Simulation summary

At the r2SCAN+U level, YbFe4Cm3O12 in Pm shows a total magnetization of 6 μB per formula unit and a saturation magnetization of 0.30 T.
According to r2SCAN, CmPt2 in Fd-3m has a total magnetization of 0.00 μB per formula unit.
According to r2SCAN, CmPdCuSi2 in I-4m2 has a total magnetization of 0.00 μB per formula unit.
According to r2SCAN+rVV10, AgCmSe2 in P-421m has a total magnetization of 0.00 μB per formula unit.